First-principles data

* brownmillerite-type C2A: r²SCAN (remark: signs depend on the cell's orientation) piezoelectric stress constant (e<sub>15</sub>) -0.42 C m⁻², piezoelectric stress constant (e<sub>24</sub>) -0.06 C m⁻², piezoelectric stress constant (e<sub>31</sub>) -0.59 C m⁻², piezoelectric stress constant (e<sub>32</sub>) -0.22 C m⁻², piezoelectric stress constant (e<sub>33</sub>) 0.31 C m⁻²
* AgAlGeSe<sub>4</sub> (space group I-4): r2SCAN+rVV10 and r2SCAN (remark: signs depend on the cell's orientation) piezoelectric stress constant (e<sub>14</sub>) -0.15 C m⁻², piezoelectric stress constant (e<sub>15</sub>) -0.08 C m⁻², piezoelectric stress constant (e<sub>31</sub>) 0.06 C m⁻², piezoelectric stress constant (e<sub>36</sub>) -0.14 C m⁻²